{"formula": "HfZr2Al2N5 (hafnium zirconium aluminum nitride)", "sg": "No. 166", "case": "at the lattice parameters of HfZr2V2N5", "xc": "GGA-PBEsol", "DOS near EF (about ±0.2 eV) [states/eV per atom]": 0.237}
{"formula": "Ta3NbC4 (tantalum niobium carbide)", "sg": "No. 65", "xc": "DFT-LDA", "DOS near EF (about ±0.2 eV) [states/eV per atom]": 0.332}
{"formula": "rock-salt YSb", "xc": "PBE+SOC", "DOS near EF (about ±0.2 eV) [states/eV per atom]": 0.146}
{"formula": "Au-Ag-Sn compound AuAg2Sn", "sg": "No. 40", "xc": "GGA-PBE", "DOS near EF (about ±0.2 eV) [states/eV per atom]": 0.268}
{"formula": "FeCoB (iron cobalt boride)", "sg": "No. 46", "case": "(001) plane strained biaxially by +1.5%", "xc": "DFT-LDA", "DOS near EF (about ±0.2 eV) [states/eV per atom]": 0.834, "near-EF spin polarization [%]": -31.22, "largest single-site spin moment (m_max) [μ_B]": 1.821}
{"formula": "MoC (molybdenum carbide)", "sg": "No. 186", "xc": "GGA-PBE", "DOS near EF (about ±0.2 eV) [states/eV per atom]": 0.427}
{"formula": "CoPdSi2 (cobalt palladium silicide)", "sg": "No. 4", "case": "(001) plane strained biaxially by -3%", "xc": "PBE+rVV10L", "DOS near EF (about ±0.2 eV) [states/eV per atom]": 0.399}
{"formula": "Heusler Co2FeIn", "sg": "No. 225", "xc": "r²SCAN", "remark": "doubtful", "DOS near EF (about ±0.2 eV) [states/eV per atom]": 0.634, "near-EF spin polarization [%]": -47.01}
{"formula": "Fe-Co-Pt-Ni compound FeCoPtNi", "sg": "No. 47", "xc": "GGA-PBEsol", "DOS near EF (about ±0.2 eV) [states/eV per atom]": 0.732, "⟨vF⟩ [10⁵ m/s]": 3.661, "near-EF spin polarization [%]": -47.53, "largest single-site spin moment (m_max) [μ_B]": 2.894}
{"formula": "Sr-Sn compound SrSn3", "sg": "No. 221", "xc": "GGA-PBE", "remark": "doubtful", "DOS near EF (about ±0.2 eV) [states/eV per atom]": 0.370, "⟨vF⟩ [10⁵ m/s]": 4.778}
{"formula": "L12 Cu3Ag", "case": "(001) in-plane biaxial strain of +2%, no out-of-plane cell relaxation", "xc": "AM05", "DOS near EF (about ±0.2 eV) [states/eV per atom]": 0.282, "strain-induced change in total energy [meV atom⁻¹]": 11.64, "half-trace of the in-plane stress tensor (compression negative) [GPa]": 6.337}
{"formula": "hexagonal Ni2In", "sg": "P63/mmc", "xc": "revTPSS", "DOS near EF (about ±0.2 eV) [states/eV per atom]": 0.685}
{"formula": "BiRuV2O6", "sg": "R3", "xc": "WC", "remark": "not the ground state", "DOS near EF (about ±0.2 eV) [states/eV per atom]": 0.900, "near-EF spin polarization [%]": 6.61, "largest single-site spin moment (m_max) [μ_B]": 1.006}
{"formula": "Mg-Cu-Zn compound MgCuZn2", "sg": "No. 225", "xc": "GGA-PBE", "DOS near EF (about ±0.2 eV) [states/eV per atom]": 0.231, "⟨vF⟩ [10⁵ m/s]": 12.35}
{"formula": "ZrVN2 (zirconium vanadium nitride)", "sg": "No. 123", "case": "pressure: 2.5 GPa", "xc": "GGA-PBEsol", "DOS near EF (about ±0.2 eV) [states/eV per atom]": 0.728, "near-EF spin polarization [%]": 32.57, "largest single-site spin moment (m_max) [μ_B]": 0.716}
{"formula": "TiTaSiGe", "sg": "No. 47", "case": "(001) plane strained biaxially by +2%", "xc": "GGA-PBE", "DOS near EF (about ±0.2 eV) [states/eV per atom]": 0.499, "strain-induced change in total energy [meV atom⁻¹]": 7.045, "half-trace of the in-plane stress tensor (compression negative) [GPa]": 3.429}
{"formula": "Ba2RuTaO6 (barium ruthenium tantalum oxide)", "sg": "No. 123", "xc": "GGA-PBE", "DOS near EF (about ±0.2 eV) [states/eV per atom]": 0.290, "near-EF spin polarization [%]": -30.85, "largest single-site spin moment (m_max) [μ_B]": 0.580}
{"formula": "TiN (titanium nitride)", "xc": "revPBE", "DOS near EF (about ±0.2 eV) [states/eV per atom]": 0.441, "⟨vF⟩ [10⁵ m/s]": 6.794, "Hill-averaged shear modulus GH [GPa]": 182.2, "aggregate Young's modulus Y (VRH) [GPa]": 445.9, "elastic stiffness c11 [GPa]": 559.5, "elastic stiffness c12 [GPa]": 123.4, "observed": "shear modulus = 192 GPa (cubic), Young's modulus = 450 GPa (298 K), C11 = 625 GPa (cubic), C12 = 171 GPa (cubic)"}
{"formula": "TiPdSi2 (titanium palladium silicide)", "sg": "No. 31", "case": "(001) plane strained biaxially by -1.5%", "xc": "GGA-PBE", "DOS near EF (about ±0.2 eV) [states/eV per atom]": 0.417, "strain-induced change in total energy [meV atom⁻¹]": 5.194, "half-trace of the in-plane stress tensor (compression negative) [GPa]": -3.931}
{"formula": "AuScH4", "sg": "Cmmm", "case": "on the lattice of AuGaH4", "xc": "MS2", "DOS near EF (about ±0.2 eV) [states/eV per atom]": 0.137}
{"formula": "CdHgPbSe3 (cadmium mercury lead selenide)", "sg": "No. 174", "xc": "GGA-PBE", "DOS near EF (about ±0.2 eV) [states/eV per atom]": 0.638}
{"formula": "AuGaSSe", "sg": "No. 160", "case": "at the lattice parameters of AuSbSSe", "xc": "PBE+D3(BJ)", "DOS near EF (about ±0.2 eV) [states/eV per atom]": 0.372, "⟨vF⟩ [10⁵ m/s]": 4.451}
{"formula": "ScVTe4 (scandium vanadium telluride)", "sg": "No. 187", "xc": "PBE+D3(BJ)", "DOS near EF (about ±0.2 eV) [states/eV per atom]": 0.543, "near-EF spin polarization [%]": -4.01, "largest single-site spin moment (m_max) [μ_B]": 0.921}
{"formula": "NaTa2S4 (sodium tantalum sulfide)", "case": "2D form", "xc": "GGA-PBEsol", "DOS near EF (about ±0.2 eV) [states/eV per atom]": 0.350}